DFT results

PBEsol+D3(BJ) predicts that orthorhombic Cd1 Cu2 Se2 Sn1 Te2 (space group Fmm2, No. 42) has a formation energy of -0.2 eV atom⁻¹.
hybrid DFT (HSE06) gives triclinic O4 Ra3 S2 Sr3 (space group P-1, No. 2) (remark: doubtful: it includes the strain energy of another functional's geometry) a formation energy of -2.3 eV atom⁻¹.
hybrid DFT (HSE06) predicts that rhombohedral S1 Sc2 Te1 (space group R3m, No. 160) has a formation energy of -1.7 eV atom⁻¹.
hybrid DFT (HSE06) predicts that Ta2WNi (space group P4/mmm) has a formation energy of -0.1 eV atom⁻¹.
vdW-DF-cx predicts that tetragonal Al2 Cd1 Zn2 (space group I4/mmm, No. 139) has a formation energy of 0.1 eV atom⁻¹.
DFT (PBEsol) gives monoclinic Hf2 S2 Se4 Zr1 (space group C2, No. 5) (remark: doubtful: it includes the strain energy of another functional's geometry) a formation energy of -1.5 eV atom⁻¹.
BEEF-vdW gives orthorhombic Ir2 Rh1 W1 (space group Cmcm, No. 63) a formation energy of -0.3 eV atom⁻¹.
DFT (r2SCAN) predicts that rhombohedral C1 Hf2 In1 (space group R3m, No. 160) has a formation energy of -0.8 eV atom⁻¹.
vdW-DF2 predicts that AlIr2Sn2 (space group P-3m1) (remark: doubtful: it relaxed to a cell whose proportions differ from the given one's by over 8%) has a formation energy of -0.2 eV atom⁻¹.
DFT (r2SCAN) gives monoclinic Ga3 Ge1 Mg6 Si2 (space group C2, No. 5) a formation energy of -0.1 eV atom⁻¹.
DFT (PBEsol) predicts that Sc3Cu2Sn3 (space group P-62m) has a formation energy of -0.5 eV atom⁻¹.
DFT (LDA) predicts that tetragonal Ag1 F1 Ge1 Se1 (space group P4/nmm, No. 129) (remark: doubtful: it includes the strain energy of another functional's geometry) has a formation energy of -0.8 eV atom⁻¹.
hybrid DFT (HSE06) predicts that orthorhombic Al1 Mn3 Sn2 (space group Cmmm, No. 65) (remark: not the ground state) has a formation energy of 0.0 eV atom⁻¹.
HSE06+D3(BJ) gives monoclinic P2 S1 Se2 (space group C2/m, No. 12) a formation energy of 0.0 eV atom⁻¹.
PET-OMAD-S (machine-learned potential) gives monoclinic In6 S1 Se3 (space group Pm, No. 6) a formation energy of -0.4 eV atom⁻¹.
TM gives orthorhombic Al1 La3 Mg2 Y3 Zn3 (space group Imm2, No. 44) (remark: doubtful: it includes the strain energy of another functional's geometry) a formation energy of -0.2 eV atom⁻¹.
DFT (r2SCAN) predicts that tetragonal Cu3 In1 (space group I4/mmm, No. 139) has a formation energy of 0.0 eV atom⁻¹.
DFT (PBEsol) gives hexagonal Be5 Ti1 (space group P6/mmm, No. 191) a formation energy of -0.2 eV atom⁻¹.
DFT (PBEsol) predicts that cubic In1 Nd1 Ni4 (space group F-43m, No. 216) has a formation energy of -0.3 eV atom⁻¹.
PBEsol+D3 gives monoclinic H3 Li1 O2 (space group C2/m, No. 12) a formation energy of -1.5 eV atom⁻¹. Measurements on it find a formation enthalpy of -1.3643 eV/atom (single crystal, 298 K).
DFT (r2SCAN) gives rhombohedral Ag3 Br6 Lu1 (space group R3, No. 146) a formation energy of -1.2 eV atom⁻¹.
SevenNet-l3i5 (machine-learned potential) predicts that cubic Ba2 O6 Sc1 Zr1 (space group Fm-3m, No. 225) has a formation energy of -3.0 eV atom⁻¹.
DFT (r2SCAN) predicts that hexagonal As1 C1 Ti1 W1 (space group P-6m2, No. 187) has a formation energy of -0.6 eV atom⁻¹.
PET-MAD-S 1.6 (machine-learned potential) gives cubic Cs2 F6 K1 W1 (space group Fm-3m, No. 225) a formation energy of -2.6 eV atom⁻¹.
hybrid DFT (HSE06) predicts that hexagonal Cu3 Ta1 (space group P-6m2, No. 187) (remark: doubtful: it includes the strain energy of another functional's geometry) has a formation energy of 0.2 eV atom⁻¹.
PET-OMAD-S (machine-learned potential) gives trigonal As3 B2 Ga1 (space group P3m1, No. 156) a formation energy of 0.1 eV atom⁻¹.
HSE06+D3(BJ) predicts that monoclinic Pt1 S1 Se3 V1 (space group Pm, No. 6) has a formation energy of -0.7 eV atom⁻¹.
r2SCAN+SOC predicts that Zr3RhSi3Ge2 (space group P-62m) (remark: doubtful: it includes the strain energy of another functional's geometry) has a formation energy of -0.6 eV atom⁻¹.
hybrid DFT (HSE06) gives tetragonal P2 Sr1 Zn2 (space group I4/mmm, No. 139) a formation energy of -0.7 eV atom⁻¹.
r2SCAN+D4 predicts that monoclinic H4 K1 N2 Na1 (space group Pm, No. 6) has a formation energy of -0.4 eV atom⁻¹.
r2SCAN+rVV10 predicts that Hf2TiS3Se3 (space group R3) has a formation energy of -1.6 eV atom⁻¹.
MACE-MPA-0 (machine-learned potential) predicts that MgInZr8Ag2 (space group I4/mmm) has a formation energy of -0.1 eV atom⁻¹.